First-principles data

Within r2SCAN meta-GGA, Rb2BaZn2O4 (space group C2/m) is found to have a Ba quadrupolar coupling magnitude of 119 MHz, a highest nuclear quadrupole resonance frequency of barium of 68.2 MHz, a Vzz(Zn) of -12.7 ×10²¹ V/m², a zinc electric field gradient (EFG) asymmetry parameter of 0.27, a Zn quadrupolar coupling magnitude of 37.4 MHz and a highest nuclear quadrupole resonance frequency of zinc of 11.1 MHz.

Er3Ni6Al2 (space group Im-3m) was studied in r2SCAN meta-GGA, where its ΔHf equals -0.59 eV per atom.

Within r2SCAN+rVV10, C6H3ClN2O5 (space group P21) is found to have an energy spacing of the two uppermost valence bands of 0.10 eV.

Cs4PuF7 (space group C2/m) was studied in r2SCAN+U, where its average volume of cesium atoms by Bader partitioning equals 37.8 Å³, its average volume of plutonium atoms by Bader partitioning equals 19.0 Å³ and its average volume of fluorine atoms by Bader partitioning equals 19.3 Å³.

Within r2SCAN+rVV10, Ba7BiTe5 (space group Cmcm) is found to have a net magnetization of 0.07 Bohr magnetons per atom.

La2NiPt3Si4 (space group P-4m2) was studied in r2SCAN meta-GGA, where its modulus of rigidity equals 59.3 GPa, its elastic modulus (E) equals 157 GPa, its Poisson ratio equals 0.32, its mass density equals 9.61 g/cm³, its bulk modulus (K) equals 147 GPa and its AU equals 0.57.

Ca5AuGa2 (space group I4/mcm) was studied in r2SCAN meta-GGA, where its position of the reflectivity dip equals 630 nm and its reflectivity at the dip equals 57 %.

HfZrPd2Cu2Ga2 (space group P-4m2) was studied in r2SCAN meta-GGA, where its calculated VBM–CBM gap equals 0.00 eV.

ZrTa3Nb4 (space group P4/mmm) was studied in r2SCAN meta-GGA, where its real part of the relative permittivity at 633 nm equals -5.7 and its imaginary permittivity ε″ at 633 nm equals 9.9.

Sr3Ga3Ge2SbO14 (space group P321) was studied in GW (G₀W₀@r2SCAN), where its calculated VBM–CBM gap equals 5.95 eV.

YTe (space group P-6m2) was studied in r2SCAN+rVV10, where its modulus of the Y atomic spin moment with SO coupling equals 0.32 μ_B and its spin contribution to the total magnetic moment with SOC equals 0.82 μB per formula unit.

Within r2SCAN meta-GGA, Ca2AuO2Cl (space group R-3m) is found to have an energy spacing of the two uppermost valence bands of 0.03 eV.